{"formula": "ThCaN2", "sg": "#166", "xc": "hybrid DFT (HSE06)", "calculated smallest direct gap [eV]": 2.24, "calculated band gap with SOC [eV]": 1.97}
{"formula": "BiLi3Br6", "sg": "#5", "xc": "hybrid DFT (HSE06)", "calculated smallest direct gap [eV]": 4.18}